Computed values

compound; symmetry; functional; result
CTa₂Ti; #65; r2SCAN meta-GGA; "hyperbolic bandwidth 0.00 eV; CIELAB chroma C*ab 4; lightness in CIE L*a*b* colour space 77.1; color coordinate a* 3; CIE b* -2; plasma energy (minimum over polarisation directions) 2.99 eV"
S₂TeY₄; #166; r2SCAN+rVV10; "hyperbolic bandwidth 0.17 eV; CIELAB chroma C*ab 12; lightness in CIE L*a*b* colour space 74; color coordinate a* -3; CIE b* 11; plasma energy (minimum over polarisation directions) 1.44 eV"
SbSc₄Te₃; #194; r2SCAN meta-GGA; "hyperbolic bandwidth 0.00 eV; CIELAB chroma C*ab 10; lightness in CIE L*a*b* colour space 59; color coordinate a* 10; CIE b* -4; plasma energy (minimum over polarisation directions) 2.08 eV"
Ca₈Fe₂MnN₈; #12; r2SCAN meta-GGA; "hyperbolic bandwidth 0.00 eV; CIELAB chroma C*ab 11; lightness in CIE L*a*b* colour space 54; color coordinate a* -1; CIE b* -11; plasma energy (minimum over polarisation directions) 0.94 eV"
MgN₃Ta₂; #193; r2SCAN meta-GGA; "hyperbolic bandwidth 0.00 eV; CIELAB chroma C*ab 3; lightness in CIE L*a*b* colour space 72; color coordinate a* 2; CIE b* 2; flat-surface absorptance averaged over the solar spectrum 58 %"
CuAl2-type FeGe₂; -; r2SCAN meta-GGA; "hyperbolic bandwidth 0.00 eV; CIELAB chroma C*ab 2; lightness in CIE L*a*b* colour space 80; color coordinate a* 1; CIE b* -2; plasma energy (minimum over polarisation directions) 2.24 eV"
CdHg₃Te₄; #215; r2SCAN+rVV10; "hyperbolic bandwidth 0.00 eV; CIELAB chroma C*ab 9; lightness in CIE L*a*b* colour space 68; color coordinate a* 1; CIE b* 8.6; flat-surface absorptance averaged over the solar spectrum 66 %"
Co₅Ga₆Mn; #123; r2SCAN meta-GGA; "hyperbolic bandwidth 0.00 eV; CIELAB chroma C*ab 4; lightness in CIE L*a*b* colour space 74.2; color coordinate a* 0.00; CIE b* 4; plasma energy (minimum over polarisation directions) 2.80 eV"
CuMn₂Te₄; #227; r2SCAN meta-GGA; "hyperbolic bandwidth 0.00 eV; CIELAB chroma C*ab 9; lightness in CIE L*a*b* colour space 65; color coordinate a* 9; CIE b* -2; plasma energy (minimum over polarisation directions) 3.16 eV"
AlCo₂Ta; #225; r2SCAN meta-GGA; "hyperbolic bandwidth 0.00 eV; CIELAB chroma C*ab 6; lightness in CIE L*a*b* colour space 76; color coordinate a* -5; CIE b* -3; plasma energy (minimum over polarisation directions) 3.25 eV"
Sc5SiSe4; I4/m; r2SCAN meta-GGA; "hyperbolic bandwidth 0.00 eV; CIELAB chroma C*ab 5; lightness in CIE L*a*b* colour space 62; color coordinate a* -5; CIE b* -1; plasma energy (minimum over polarisation directions) 3.70 eV"
In₂OTi₆; #12; r2SCAN meta-GGA; "hyperbolic bandwidth 0.00 eV; CIELAB chroma C*ab 4; lightness in CIE L*a*b* colour space 76.5; color coordinate a* 1; CIE b* 4; plasma energy (minimum over polarisation directions) 1.39 eV"